First-principles data

r2SCAN meta-GGA run on W2TlCsO8 in P-3m1, trigonal finished: ab-plane hole mass = 4.5 m₀, hole effective mass along c = 4.4 m₀
r2SCAN meta-GGA run on NiHfSc in Pnma, orthorhombic finished: ⟨q_Bader⟩(Sc) = 1.43 e, ⟨q_Bader⟩(Hf) = 0.99 e, ⟨q_Bader⟩(Ni) = -2.42 e
r2SCAN meta-GGA run on Sc5As2Se in Pnma finished: Se 4p orbital occupancy per atom = 4.6, normalized first moment of the occupied Se 4p projected density of states about EF = -5.54 eV
r²SCAN+rVV10 run on ClF8As in C2/c, monoclinic finished: density of states effective mass for electrons = 10 m₀, effective density of states in the conduction band at 300 K = 8.3e+20 per cm³, gap to the next-higher conduction band = 0.00 eV, hole effective mass = 17 m₀, hole DOS mass mdh = 15 m₀, effective density of states for holes at T = 300 K = 1.5e+21 per cm³
r2SCAN meta-GGA run on Ta3RhS6 in P6_322, hexagonal finished: C11 = 239 GPa, C12 = 72.4 GPa, C13 = 52.9 GPa, C33 = 171 GPa, C44 = 70.8 GPa
r2SCAN meta-GGA run on Rb2XeF8 in Imm2, orthorhombic finished: ⟨V_Bader⟩(Rb) = 26.6 Å3, ⟨V_Bader⟩(Xe) = 10.6 Å3, ⟨V_Bader⟩(F) = 15.4 Å3
r²SCAN+U run on Cr2Sr2BaO8 in C2, monoclinic finished: Ba 5p orbital occupancy per atom = 5.9, barium 5p band centre (filled states only, valence band top at zero) = -12.05 eV, Cr 3d orbital occupancy per atom = 3.9, chromium 3d band centre (filled states only, valence band top at zero) = -5.08 eV, O 2p orbital occupancy per atom = 4.9, oxygen 2p band centre (filled states only, valence band top at zero) = -4.10 eV
r2SCAN meta-GGA run on CdKRb2H5 in I4/mcm, tetragonal finished: theoretical direct gap Eg^dir = 3.64 eV
r2SCAN meta-GGA run on Mg2CoRuAs2 in Ibam finished: Co–As nearest-neighbor distance = 2.41 Å, Ru–As nearest-neighbor distance = 2.49 Å, Mg–As nearest-neighbor distance = 2.71 Å
r2SCAN meta-GGA run on AlCuHf in Imma, orthorhombic (remark: metallic, and in good metals electrons carry most of the heat) finished: B/G = 1.60, P-wave velocity VP = 5.15 km s⁻¹, shear wave velocity = 3.00 km s⁻¹, average sound velocity = 3.33 km s⁻¹, T_Debye = 395 K, amorphous limit of the lattice thermal conductivity = 0.99 W m⁻¹ K⁻¹
r2SCAN meta-GGA run on Ba2NiAuN in P4/mmm finished: ⟨V_Bader⟩(Ba) = 25.6 Å3, ⟨V_Bader⟩(Ni) = 19.1 Å3, ⟨V_Bader⟩(Au) = 33.5 Å3, ⟨V_Bader⟩(N) = 14.4 Å3
r2SCAN meta-GGA run on TiUBaO6 in P2_1/c, monoclinic finished: Ti–O nearest-neighbor distance = 1.71 Å, U–O nearest-neighbor distance = 1.85 Å, Ba–O nearest-neighbor distance = 2.67 Å
r²SCAN+rVV10 run on C16H12N2S4 in P-1, triclinic finished: electron effective mass along an axis tilted 15 degrees from [101] = 1.8 m₀, electron mass in a direction 22° away from the perpendicular to the b–c plane = 5.7 m₀, effective electron mass at 25° to the b* axis = 7.7 m₀
r2SCAN meta-GGA run on HfMg6S8 in Fm-3m, cubic finished: Hf–S nearest-neighbor distance = 2.55 Å, Mg–S nearest-neighbor distance = 2.61 Å
r2SCAN meta-GGA run on AgSr4 in Pm-3m, cubic finished: unscreened plasma frequency = 3.16 eV, root-mean-square Fermi velocity = 4.86 ×10⁵ m/s, resistivity–mean free path product (ρλ) = 25.7 ×10⁻¹⁶ Ω m², transport spin polarization = 10 %
HSE06 hybrid DFT run on LaBa2F8 in I4/mmm, tetragonal finished: theoretical bandgap Eg for a single spin orientation = 9.19 eV